Computed values

rVV10 run on WSe6ICl6 (P-1) finished: density of states within about 0.4 eV of the Fermi level = 0.559 states/eV per atom
r2SCAN+D3(BJ)-ATM run on AlAg6Mg (P4/mmm), neutral Al vacancy (V_Al), 32-atom supercell finished: density of states within about 0.4 eV of the Fermi level = 0.278 states/eV per atom